When the gas-phase dissociative ionization e⁻ + InCl2(OPh) → InCl2 + OPh⁺ + 2 e⁻ is calculated with B2GP-PLYP-D3(BJ)//ωB97X-D3(BJ) (remark: not checked against measurements), the reaction threshold energy from thermochemistry at 0 K is 10.81 eV.

When a Zr-on-Si substitution (Zr_Si) in α-quartz SiO₂ (space group P3₂21) (charge -1, spin 1/2, about C2 symmetry, nucleus: O with 1 Si at 1.58 Å and 1 Zr at 2.02 Å, 2.02 Å from the atom with the most spin, mean of 2 alike) is calculated with r2SCAN on HSE06 geometries (remark: a lower, rearranged state exists; in a test radical the isotropic part was over 25% off the all-electron value), the isotropic hyperfine interaction with the oxygen-17 nucleus is -4.46 MHz and the ¹⁷O anisotropic hfi parameter (A∥ − a)/2 is -4.29 MHz.

We ran r2SCAN-D4//PBE0-D3(BJ) on the gas-phase reaction Cu(NH2) → Cu + NH2 (remark: not checked against measurements) and found that its bond-breaking enthalpy at 298 K is 258.8 kJ/mol.

We ran r2SCAN+rVV10 on a freestanding (110)-oriented monoclinic Hf₀.₅Zr₀.₅O₂ (P21/c) thin film with a thickness of 3 cation layers (interleaved Hf and Zr atomic planes, adsorbate-free) (remark: not checked against measurements; it may have no barrier to the lower form; only metastable) and found that its distance between cation planes 1 and 2, counting from the side with the higher vacuum potential is 1.423 angstrom and its distance between cation planes 2 and 3, counting from the side with the higher vacuum potential is 2.006 angstrom.

We ran r2SCAN+rVV10 on P42/nmc HfO₂ containing 6.25 cation% La, 3.12 cation% Ce and compensating vacancies on 1.56% of O sites (cell and ions relaxed to zero stress, single Hf₂₉La₂CeO₆₃ SQS cell) (remark: the tetragonal cell is distorted, and is tetragonal only on average) and found that its crystal volume per cation-sublattice site is 33.84 Å3.

When the reaction H2(g) + Cl* → H* + HCl(g) (exchange with a surface group; the two bonds swap partners) at a surface Si atom on fully strained Si₀.₇₅Ge₀.₂₅(001)-(2×1) on the Si lattice, Cl-covered, in-plane strain −1.0% (surface cell area 2.36 nm²) is calculated with ωB97M-V//r2SCAN+rVV10 (remark: not checked against measurements; one random arrangement of the alloy), the pre-reaction adsorption energy, negative when bound is -0.04 eV, the energy change on going from the separated reactants to the separated products is 0.72 eV, the reaction energy excluding product desorption (separated reactants to adsorbed products) is 0.55 eV and the desorption energy of the gaseous product is 0.17 eV.

When interstitial Mn inside the layer in free-standing monolayer 2H-WSe2 is calculated with rev-vdW-DF2, the favoured charge state q for EF in the middle of the gap is 0.00 e.

We ran rev-vdW-DF2//r2SCAN+rVV10 on the etch step (*N)2(*NH)Si(NH2) + HF(g) + HF(g) → (*N)(*NH)SiF(NH2) + *NH + HF(g) (HF breaking the Si-N back bond (to *N), with a second HF as the proton's relay) on amorphous Si₃N₄ functionalized with NH₂ (4.3/nm²) and NH (4.3/nm²) (reaction site: Si, initial bonds to N: 1.71, 1.71, 1.81 and 1.85 Å, bond broken: 1.81 Å, cell area: 1.16 nm²) (remark: r2SCAN+rVV10 missed its lab check on barriers; a higher saddle may lie on the way; its edge-sharing tetrahedra may be unusually reactive; one patch of a glass that a learned potential made; one site of one small amorphous model; the surface is metastable, as it has a lower form) and found that its ΔETS vs. isolated reactants is -0.18 eV and its reverse activation energy relative to the adsorbed products is 1.30 eV.